Crystal & Case & Functional & Remark & Result \\
\hline
InGaZnO$_{4}$ (amorphous, bare surface) & surface In atom (bonded to 3 O, and to C of the adsorbate; 0.5 Å below the adsorbate-free surface's top heavy atom) beside reacted MgCp2 (split into C5H5Mg (on O and Zn) and C5H5 (on In)), adsorption density 0.86 nm⁻² & PBEsol ΔSCF on r2SCAN+rVV10 geometries & its lab check passed, but had no case like this; one small patch, and a learned potential made the glass; other products may be lower & In 3d5/2 core-level shift with respect to the substrate line -0.06 eV \\
β-Si3N4(0001) with 6.0 NH2 and 6.0 NH per nm² & In atom (in CH5InN; bonded to N and C, and to 3 N of the surface) of the adsorbed product of the step N-InMe2* + NH3 → N-InMe(NH2)* + CH4 (earlier: InMe3 binds at N-H and loses Me as CH4), coverage 0.67 per nm² & PBEsol ΔSCF on r2SCAN+rVV10 geometries & not checked against measurements; the product may have lower forms & ΔBE(In 3d5/2) vs. In bonded to 3 C in InMe3(g) -2.55 eV \\
clean α-Al$_{2}$O$_{3}$(0001) & In atom (in CH3In; bonded to C, and to 3 O of the surface) of reacted InMe3 (split into CH3In (on O) and 2 × CH3 (on Al)), adsorption density 0.73 nm⁻² & r2SCAN ΔSCF on r2SCAN+rVV10 geometries & not checked against measurements; other products may be lower & ΔBE(In 3d5/2) vs. In bonded to 3 C in InMe3(g) -0.20 eV; initial-state part of the In 3d5/2 shift (relative to In bonded to 3 C in gaseous InMe3) 0.79 eV; final-state (screening) part of the In 3d5/2 shift (relative to In bonded to 3 C in gaseous InMe3) -0.99 eV \\
Ru(0001)-p(2×2)-O (θ = 1/4, hcp sites) & In atom (in CH3In; bonded to C, and to 3 Ru of the surface) of reacted InMe3 (split into CH3In (on Ru) and 2 × CH3 (on Ru)), adsorption density 0.99 nm⁻² & RPBE ΔSCF on r2SCAN+rVV10 geometries & not checked against measurements; other products may be lower & core-level In 3d5/2 binding-energy shift (relative to In bonded to 3 C in gaseous InMe3, after adding the adsorbate-free surface's work function) -1.35 eV \\
bare bixbyite In2O3(111) & surface In atom (bonded to 5 O, and to O of the adsorbate; 1.2 Å below the adsorbate-free surface's top heavy atom; one of 2 alike) beside reacted acetic acid (split into C2H3O2 (on In) and H (on O)), coverage 0.56 per nm² & r2SCAN ΔSCF on r2SCAN+rVV10 geometries & other products may be lower & In 3d5/2 core-level shift with respect to the substrate line 0.18 eV; In 3d5/2 core-level shift excluding final-state screening, relative to the same line of the substrate 0.03 eV; In 3d5/2 core-level shift from the substrate line (final-state part only) 0.15 eV \\
adsorbate-free Co(0001) & In atom (in CH3In; bonded to C, and to 3 Co of the surface) of reacted InMe3 (split into CH3In (on Co) and 2 × CH3 (on Co)), adsorption density 1.19 nm⁻² & RPBE ΔSCF on r2SCAN+rVV10 geometries & not checked against measurements; other products may be lower & core-level In 3d5/2 binding-energy shift (relative to In bonded to 3 C in gaseous InMe3, after adding the adsorbate-free surface's work function) -1.63 eV \\
bare Cu(111) & In atom (in ClIn; bonded to Cl, and to 3 Cu of the surface) of reacted InCl3 (split into ClIn (on Cu) and 2 × Cl (on Cu)), coverage 1.14 per nm² & RPBE ΔSCF on r2SCAN+rVV10 geometries & not checked against measurements; other products may be lower & work-function-corrected In 3d5/2 binding energy shift vs. In with 3 bonded Cl neighbours in InCl$_{3}$ vapour (Φ of the adsorbate-free surface added) -4.13 eV \\
gaseous indium tribromide (InBr3) & In atom (bonded to 3 Br), one molecule in free space & RPBE ΔSCF on r2SCAN+rVV10 geometries & its lab check passed, but lacked some of these elements & ΔBE(In 3d5/2) vs. In bonded to 3 C in InMe3(g) 2.26 eV \\
Si(100)-p(2×2) (clean, buckled dimers) & In atom (bonded to Cl, and to 2 Si of the surface) of intact adsorbed InCl3, adsorption density 0.85 nm⁻² & r2SCAN ΔSCF on r2SCAN+rVV10 geometries & not checked against measurements; partly dissociated, with a bond stretched by over 18%; at best metastable, as a reacted form is lower & XPS chemical shift of In 3d5/2 vs. In bonded to 3 Cl in InCl$_{3}$(g) -3.77 eV; initial-state part of BE(In 3d5/2) − BE(3d5/2 of In bonded to 3 Cl in InCl$_{3}$ gas) -1.07 eV; core-hole screening part of the In 3d5/2 CLS relative to In coordinated to 3 Cl in an isolated InCl$_{3}$ molecule -2.70 eV \\
bare InP (110) substrate & surface In atom (bonded to 3 P, and to O of the adsorbate; 0.5 Å below the adsorbate-free surface's top heavy atom) beside intact adsorbed MeOH, adsorption density 0.68 nm⁻² & HSE06 ΔSCF on r2SCAN+rVV10 geometries & its lab check passed, but had no case like this & In 3d5/2 core-level shift with respect to the substrate line 0.13 eV \\
bare Rh(111) & In atom (in C2H6In; bonded to 2 C, and to 3 Rh of the surface) of the adsorbed product of the step InMe3 → InMe2* + Me*, coverage 1.01 per nm² & PBEsol ΔSCF on r2SCAN+rVV10 geometries & not checked against measurements; the product may have lower forms & core-level In 3d5/2 binding-energy shift (relative to In bonded to 3 C in gaseous InMe3, after adding the adsorbate-free surface's work function) -1.86 eV \\
bare Pnma-NiSi(010) (shortest cell edge along b) & In atom (bonded to Ni of the surface) of reacted InCl3 (split into In (on Ni) and 3 × Cl (on Si)), adsorption density 0.89 nm⁻² & PBEsol ΔSCF on r2SCAN+rVV10 geometries & not checked against measurements; the thin slab distorts; the surface is metastable, as it has a lower form; other products may be lower & work-function-corrected In 3d5/2 binding energy shift vs. In with 3 bonded Cl neighbours in InCl$_{3}$ vapour (Φ of the adsorbate-free surface added) -4.10 eV \\
bare Ir(111) & In atom (in CH3In; bonded to C, and to 3 Ir of the surface) of reacted InMe3 (split into CH3In (on Ir) and 2 × CH3 (on Ir)), coverage 0.98 per nm² & r2SCAN ΔSCF on r2SCAN+rVV10 geometries & not checked against measurements; other products may be lower & core-level In 3d5/2 binding-energy shift (relative to In bonded to 3 C in gaseous InMe3, after adding the adsorbate-free surface's work function) -1.15 eV; initial-state part of the In 3d5/2 shift (relative to In bonded to 3 C in gaseous InMe3, after adding the adsorbate-free surface's work function) 1.91 eV; final-state (screening) part of the In 3d5/2 shift (relative to In bonded to 3 C in gaseous InMe3, after adding the adsorbate-free surface's work function) -3.06 eV \\
bare In$_{0.5}$Ga$_{0.5}$As (110) substrate & surface In atom (bonded to 3 As; 0.7 Å below the surface's top heavy atom; one of 3 alike) & PBEsol ΔSCF on r2SCAN+rVV10 geometries & its lab check passed, but had no case like this; the alloy is an ordered stand-in & In 3d5/2 core-level shift with respect to the substrate line 0.31 eV \\
gaseous isopropoxodimethylindium (InMe2(OiPr)) & In atom (bonded to O and 2 C), isolated molecule & PBEsol ΔSCF on r2SCAN+rVV10 geometries & its lab check passed, but lacked some of these elements & ΔBE(In 3d5/2) vs. In bonded to 3 C in InMe3(g) 0.18 eV \\
adsorbate-free Mo(110) & In atom (bonded to 4 Mo of the surface) of reacted InCl3 (split into In (on Mo) and 3 × Cl (on Mo)), adsorption density 0.89 nm⁻² & RPBE ΔSCF on r2SCAN+rVV10 geometries & not checked against measurements; other products may be lower & work-function-corrected In 3d5/2 binding energy shift vs. In with 3 bonded Cl neighbours in InCl$_{3}$ vapour (Φ of the adsorbate-free surface added) -5.30 eV \\
amorphous HfO$_{2}$ with 6.7 OH groups/nm² & In atom (bonded to 3 C, and to O of the surface) of intact adsorbed InMe3, adsorption density 0.84 nm⁻² & HSE06 ΔSCF on r2SCAN+rVV10 geometries & not checked against measurements; one small patch, and a learned potential made the glass & ΔBE(In 3d5/2) vs. In bonded to 3 C in InMe3(g) -2.52 eV \\
Si0.5Ge0.5(100)-(2×1), with one H on each dimer atom & In atom (in CH3In; bonded to C, and to 2 Ge of the surface) of reacted InMe3 (split into CH3In (on Ge) and 2 × CH3 (on Si)), coverage 0.82 per nm² & HSE06 ΔSCF on r2SCAN+rVV10 geometries & not checked against measurements; one random arrangement of the alloy; other products may be lower & ΔBE(In 3d5/2) vs. In bonded to 3 C in InMe3(g) -1.17 eV \\
gaseous tris(N,N'-diisopropylformamidinato)indium (In(iPr-fmd)3) & In atom (bonded to 6 N), one molecule in free space & r2SCAN ΔSCF on r2SCAN+rVV10 geometries & its lab check passed, but lacked some of these elements & ΔBE(In 3d5/2) vs. In bonded to 3 C in InMe3(g) -1.28 eV; initial-state part of the In 3d5/2 shift (relative to In bonded to 3 C in gaseous InMe3) -0.80 eV; final-state (screening) part of the In 3d5/2 shift (relative to In bonded to 3 C in gaseous InMe3) -0.48 eV \\
bare cubic TaN(100), distorted & In atom (in CH3In; bonded to C, and to Ta of the surface) of reacted InMe3 (split into CH3In (on Ta) and 2 × CH3 (on Ta)), coverage 0.65 per nm² & r2SCAN ΔSCF on r2SCAN+rVV10 geometries & not checked against measurements; the thin slab distorts; the surface is metastable, as it has a lower form; the slab is probably too thin, so it may be 0.4 eV off; other products may be lower & core-level In 3d5/2 binding-energy shift (relative to In bonded to 3 C in gaseous InMe3, after adding the adsorbate-free surface's work function) -2.08 eV; initial-state part of the In 3d5/2 shift (relative to In bonded to 3 C in gaseous InMe3, after adding the adsorbate-free surface's work function) 0.77 eV; final-state (screening) part of the In 3d5/2 shift (relative to In bonded to 3 C in gaseous InMe3, after adding the adsorbate-free surface's work function) -2.85 eV \\
bare, unpassivated (001) surface of the C54 polymorph of TiSi$_{2}$ & In atom (bonded to 3 C, and to 2 Si of the surface) of intact adsorbed InMe3, adsorption density 0.64 nm⁻² & r2SCAN ΔSCF on r2SCAN+rVV10 geometries & not checked against measurements; the thin slab distorts; the surface is metastable, as it has a lower form; at best metastable, as a reacted form is lower & core-level In 3d5/2 binding-energy shift (relative to In bonded to 3 C in gaseous InMe3, after adding the adsorbate-free surface's work function) -2.91 eV; initial-state part of the In 3d5/2 shift (relative to In bonded to 3 C in gaseous InMe3, after adding the adsorbate-free surface's work function) -0.18 eV; final-state (screening) part of the In 3d5/2 shift (relative to In bonded to 3 C in gaseous InMe3, after adding the adsorbate-free surface's work function) -2.73 eV \\